Simulation summary

With HSE06, we obtain for a platinum-on-aluminum substitution (PtAl) in luzonite AlGa₃As₄ (ordered phase of the alloy) a max. stable charge state q of 1 e and a q_min (lowest stable charge state) of -2 e.
With DD-RSH-CAM, we obtain for a tin-on-phosphorus substitution (SnP) in Al₃InP₄ (P-43m, #215) (ordered phase of the alloy) (remark: a charge may not be stable; this method missed its lab check) a max. stable charge state q of 2 e.